## ordered Mg₁.₅Zn₀.₅In [P6̄2m], Bᵢ[0] center, 36-atom cell, from the pure elements
r2SCAN+SOC results
remark: doubtful: it includes the strain energy of another functional's geometry
defect formation enthalpy ΔHf: 1.63 eV